Q: What does ωB97M-V//r2SCAN+rVV10 give for the reaction Ru(tmm)(CO)3 → Ru(tmm)(CO)2* + CO (Ru(tmm)(CO)3 = tricarbonyl(trimethylenemethane)ruthenium) at a full inhibitor layer of aniline (bound by aniline → C6H6N* + H*; 2.7 per nm²) on bare a-Al2O3 (1.11 nm² surface unit cell) (remark: not checked against measurements; an unconfirmed saddle; one patch of a glass that a learned potential made)?
A: The transition-state energy referenced to the reactants at infinite separation is 1.39 eV, the reaction barrier from the adsorbed state is 2.50 eV and the TS energy on the inhibited surface relative to that on the uninhibited surface, each at its best site is 1.55 eV.

Task: estimate the transition-state theory on r2SCAN+rVV10 result for the reaction [C4H9S]* + ZnEt2 → Et* + [C4H9S]ZnEt (ZnEt2 = diethylzinc) at a full inhibitor layer of butanethiol (bound by BuSH → C4H9S* + ½ H2; 5.6 per nm²) on clean TiN(100) (1.78 nm² supercell, gas pressure 10 Pa) (remark: not checked against measurements; from a constrained structure, not a true saddle; the products lie above the transition state; the reference layer relaxed to a lower form; the top may be a constrained point on the way into the layer; with estimated vibrations).
Answer: log10 of the reaction probability at 250 °C -19.4

Q: What does transition-state theory on r2SCAN+rVV10 give for bis(ethylcyclopentadienyl)ruthenium adsorbed on a full inhibitor layer of aniline (bound by aniline → C6H6N* + ½ H2; 4.0 per nm²) on Ru(0001), with a quarter layer of O in hcp hollows (2×2) (1.76 nm² cell, gas at 10 Pa) (remark: not checked against measurements; with estimated vibrations)?
A: The log10 of the equilibrium fractional coverage by the intact molecule at 250 °C, ignoring reactions is -8.3.

Q: What does transition-state theory on HSE06-D3(BJ)//r2SCAN+rVV10 give for tetrakis(dimethylamido)hafnium adsorbed on a full inhibitor layer of butanethiol (bound by BuSH + NH2* → C4H9S* + NH3; 3.4 per nm²) on Si(100)-(2×1), with one NH2 and one H on each dimer, and every NH2 on the same side of the row (1.18 nm² cell, gas at 10 Pa) (remark: not checked against measurements; with estimated vibrations)?
A: The log10 of the equilibrium fractional coverage by the intact molecule at 250 °C, ignoring reactions is -9.5.

Q: What does transition-state theory on optB88-vdW//r2SCAN+rVV10 give for the reaction HfCp(OMe)3 → Hf(C5H5)(OMe)2* + OMe* (HfCp(OMe)3 = (cyclopentadienyl)trimethoxohafnium) at a full inhibitor layer of acetylacetone (enol) (bound by Hacac → C5H7O2* + ½ H2; 2.7 per nm²) on clean Cu(111) (1.48 nm² supercell, gas pressure 10 Pa) (remark: not checked against measurements; a product has no bond to the surface, and might desorb; an unconfirmed saddle; the inhibitors move aside, over an unknown barrier; the product can fall back, so it assumes a further step that takes 1 s; with estimated vibrations)?
A: The log₁₀ of the net reaction rate per surface site (s⁻¹) at 150 °C, side reactions ignored is -5.3, the log₁₀ of the net reaction rate per surface site (s⁻¹) at 250 °C, side reactions ignored is -7.4 and the log₁₀ of the net reaction rate per surface site (s⁻¹) at 350 °C, side reactions ignored is -8.8.

Q: What does optB88-vdW//r2SCAN+rVV10 give for Mo(CO)6 adsorbed on α-cristobalite SiO2(101) with 4.9 single silanols per nm² (1.63 nm² cell) (remark: not checked against measurements)?
A: The adsorption energy for molecular (undissociated) adsorption, negative if favourable is -0.67 eV.

Q: What does rev-vdW-DF2//r2SCAN+rVV10 give for the reaction Hf(NMe2)4 → Hf(NMe2)3* + NMe2* (Hf(NMe2)4 = tetrakis(dimethylamido)hafnium) at a full inhibitor layer of (dimethylamino)trimethylsilane (bound by SiMe3(NMe2) + H* → SiC3H9* + C2H7N; 2.8 per nm²) on hydroxylated wurtzite ZnO(0001), with 5.6 bridging OH per nm² (1.44 nm² cell) (remark: not checked against measurements; an unconfirmed saddle; the polar slab has an unscreened field)?
A: The transition-state energy referenced to the reactants at infinite separation is 2.23 eV, the reaction barrier from the adsorbed state is 2.73 eV and the TS energy on the inhibited surface relative to that on the uninhibited surface, each at its best site is 4.74 eV.

Task: estimate the transition-state theory on HSE06-D3(BJ)//r2SCAN+rVV10 result for the reaction [C4H9S]* + MoO2Cl2 → Cl* + [C4H9S]MoO2Cl at a full inhibitor layer of butanethiol (bound by BuSH + OH* → C4H9S* + H2O; 3.8 per nm²) on surface-hydroxylated (-111)-oriented monoclinic HfO2 carrying 2.3 terminally bound and 2.3 bridged OH per nm² (1.31 nm² supercell, gas pressure 10 Pa) (remark: not checked against measurements; a higher saddle may lie on the way; no saddle was found; the products lie above the transition state; with estimated vibrations).
Answer: log10 of the reaction probability at 400 °C -1.8

Task: estimate the transition-state theory on rev-vdW-DF2//r2SCAN+rVV10 result for MoCl5 adsorbed on a full inhibitor layer of 3-hexyne (bound by hexyne + H* → C6H11*; 2.8 per nm²) on wurtzite CoO(0001) with 5.7 bridging OH per nm² (a model of native cobalt oxide) (1.40 nm² surface unit cell) (remark: not checked against measurements; the adsorbed precursor is ionized, so this holds only at about one per cell; this method nearly closes the oxide's gap; with estimated vibrations).
Answer: Arrhenius activation energy of molecular desorption at 400 °C 0.89 eV, log10 of the rate coefficient for molecular desorption in s⁻¹ at 250 °C 7.9, log10 of the rate coefficient for molecular desorption in s⁻¹ at 400 °C 9.9 and log10 of the rate coefficient for molecular desorption in s⁻¹ at 550 °C 11.1

Task: estimate the optB88-vdW//r2SCAN+rVV10 result for the reaction [C5H4N]H* + HfCl4 → [C5H4N]HfCl3* + HCl at a full inhibitor layer of pyridine (bound by pyridine → C5H4N* + H*; 2.0 per nm²) on amorphous MoO3 slab with a surface OH density of 4.1 per nm², modeling the native oxide on molybdenum (1.46 nm² surface unit cell) (remark: not checked against measurements; a structure isn't fully relaxed; one patch of a glass that a learned potential made).
Answer: reaction energy from the separated reactants to the separated products -0.23 eV

Q: What does r2SCAN+rVV10 give for the reaction Mo(NtBu)2(NMe2)* + H2 → MoH(NtBu)2* + HNMe2 on amorphous WO3 with 4.1 OH per nm² (a model of tungsten's native oxide), carrying the product of O-H* + Mo(NtBu)2(NMe2)2 → O-Mo(NtBu)2(NMe2)* + HNMe2 (1.46 nm² surface unit cell) (remark: one patch of a glass that a learned potential made; the precursor's own reaction is doubtful)?
A: The QTAIM charge of the reacting Mo atom at the transition state is 2.27 e and the QTAIM charge of the reacting N atom at the transition state is -1.19 e.

Task: estimate the r2SCAN+rVV10 result for MoCl5 adsorbed on a full inhibitor layer of aniline (bound by aniline → C6H6N* + ½ H2; 3.5 per nm²), less one molecule per cell, on O-precovered W(110) (θ = 0.5 ML, threefold hollows, 2×1 structure) (1.70 nm² surface unit cell).
Answer: closest approach of the molecule's Cl to any inhibitor H atom 2.04 Å, closest approach of the molecule's Cl to any surface W atom 2.60 Å, elevation of the precursor's Mo above the highest non-hydrogen atom of the undisturbed layer -0.7 Å and adsorbate net charge from Bader analysis -0.77 e

Q: What does r2SCAN+rVV10 give for the reaction N-H* + Ir(acac)3 → N-Ir(acac)2* + Hacac (Ir(acac)3 = tris(acetylacetonato)iridium) on a-Si3N4 with an areal density of 4.3 per nm² for NH2 and 4.3 per nm² for NH (2.33 nm² surface unit cell) (remark: not checked against measurements; its edge-sharing tetrahedra may be unusually reactive; one patch of a glass that a learned potential made; the slab has a lower form)?
A: The energy change of reaction from isolated reactants to adsorbed products is -0.24 eV, the reaction energy from the separated reactants to the separated products is 1.17 eV and the byproduct desorption energy, E_des is 1.41 eV.

Task: estimate the transition-state theory on r2SCAN+rVV10 result for the reaction Hf(NMe2)4 → HfC6H18N3* + C2H6N* (Hf(NMe2)4 = tetrakis(dimethylamido)hafnium) at a full inhibitor layer of (dimethylamino)trimethylsilane (bound by SiMe3(NMe2) → SiC3H9* + C2H6N*; 1.1 per nm²) on O-precovered Mo(110) (θ = 0.5 ML, threefold hollows, 2×1 structure) (1.82 nm² supercell, gas pressure 10 Pa) (remark: not checked against measurements; from a constrained structure, not a true saddle; the inhibitors move aside, over an unknown barrier; the top may be a constrained point on the way into the layer; with estimated vibrations).
Answer: log10 of the frequency factor for reaction of the adsorbed molecule in s⁻¹ at 250 °C 8.2

Q: What does rev-vdW-DF2//r2SCAN+rVV10 give for the reaction [C4H9S]* + Ru(EtCp)2 → EtCp* + [C4H9S]Ru(EtCp) (Ru(EtCp)2 = bis(ethylcyclopentadienyl)ruthenium) at a full inhibitor layer of butanethiol (bound by BuSH → C4H9S* + ½ H2; 6.5 per nm²) on bare NiAl(110) (0.92 nm² cell) (remark: not checked against measurements; a surface atom is drawn up, over an unknown barrier; an inhibitor lifts off the surface, over an unknown barrier; crowded by its periodic images; from a constrained structure, not a true saddle)?
A: The reaction barrier from the adsorbed state is 4.70 eV.

Q: What does transition-state theory on HSE06-D3(BJ)//r2SCAN+rVV10 give for the reaction Ru(chd)(CO)2* + H2 → Ru(chd)(CO)2(H2) (which leaves the surface) on AlN(0001), with NH2 on three in four of the top Al atoms and NH3 on the rest, carrying the product of Ru(chd)(CO)3 → Ru(chd)(CO)2* + CO (1.00 nm² supercell, gas pressure 10 Pa) (remark: not checked against measurements; a barrierless path may exist; the polar slab has an unscreened field; the surface rearranged as it relaxed)?
A: The log₁₀ of the net reaction rate per surface site (s⁻¹) at 150 °C, side reactions ignored is 1.9, the log₁₀ of the net reaction rate per surface site (s⁻¹) at 250 °C, side reactions ignored is 2.5, the log₁₀ of the net reaction rate per surface site (s⁻¹) at 350 °C, side reactions ignored is 2.9 and the log₁₀ of the net reaction rate per surface site (s⁻¹) at 450 °C, side reactions ignored is 3.2.